First-principles data

r2SCAN predicts that CaO in P63/mmc has a DOS effective mass of electrons mde of 0.45 m_e, a density of states effective mass of holes mdh of 1.52 m_e, a smallest splitting between the lowest and next conduction bands near the conduction band minimum of 3.04 eV, an electron effective mass in the lightest direction of 0.41 m_e, a maximum directional electron effective mass of 0.59 m_e and an energy separation between the CBM and the opposite-spin conduction band edge of 0.00 eV. In experiments on CaO (phase not stated), the electron mass is 0.5 m_e (700 K, Hall mobility).
r2SCAN predicts that Ti3Mo2Ru2 in R-3m has an E_compound − E_competing phases of 49 meV atom⁻¹ and a DOS at EF of 0.35 per eV per atom.